First-principles data

1. TaNbC2 (P-6m2, hexagonal), (11-20) slab, 4.5-Å-thick slab: r2SCAN DOS within ~0.2 eV of EF 0.539 states/eV per atom
2. FeCo2Pt (Pmmm, orthorhombic), (1 1 0) slab, 6.3-Å-thick slab: PBE DOS within ~0.2 eV of EF 1.071 states/eV per atom, degree of spin polarisation around EF -71.97 %, largest local magnetic moment (spin contribution) 2.770 μ_B